Simulation summary

According to r2SCAN meta-GGA, titanium vacancy in amorphous TiB₂ (averaged over the different sites) (remark: not checked against measurements; a learned potential made the glass; sites were chosen for an easy hop of the host's atom) has a barrier for a neighbouring Ti atom to hop in of 1.71 eV.